Calculated properties

[RPBE] single adsorbed platinum atom on (110)-oriented tantalum strained 1.5% in biaxial tension (remark: the same calculation in r2SCAN+rVV10 missed its lab check on metal adatoms): adsorption energy referenced to the isolated gas-phase atom (negative if bound) = -6.544 eV
[RPBE] a single Ag adatom on W(110) under 3% of biaxial tension (remark: the same calculation in r2SCAN+rVV10 missed its lab check on metal adatoms): adsorption energy referenced to the isolated gas-phase atom (negative if bound) = -2.350 eV
[rev-vdW-DF2] single C atom adsorbed on monolayer MoSe₂ (remark: not checked against measurements; the adatom is metastable, as it's lower once it enters or rearranges the surface): adsorption energy referenced to the isolated gas-phase atom (negative if bound) = -4.229 eV
[RPBE] a single Mo adatom on Cu(100) with W in a quarter of its top layer (remark: the same calculation in r2SCAN+rVV10 missed its lab check on metal adatoms; a lower site may have been missed; the adatom is metastable, as it's lower once it enters or rearranges the surface; the adatom is partly embedded, or the surface buckles under it; the added element's arrangement is assumed): adsorption energy referenced to the isolated gas-phase atom (negative if bound) = -5.048 eV